Simulation summary

Q: What does DFT (r2SCAN) give for an O atom (bonded to 2 Ga and 1 Zn; 2.85 Å from the defect) at an O vacancy (charge +2; the missing O was bonded to 1 Ga and 2 Zn; nearest metals Ga at 2.0 Å, Ga at 3.0 Å, Zn at 3.0 Å, Zn at 3.0 Å and Ga at 3.1 Å) in InGaZnO4 (amorphous, quench rate = 270 K/ps) (remark: not checked against measurements; a learned potential made the glass; includes a lasting rearrangement of the glass; without the cell's charged background, about 0.2 eV higher per unit of positive charge; with the core hole its sign may differ)?
A: The O 1s XPS binding energy shift (initial-state approximation) referenced to the mean of all O sites in the defect-free film is 0.45 eV and the ΔEB(O 1s, initial state) with respect to the same site in the defect-free cell is 0.19 eV.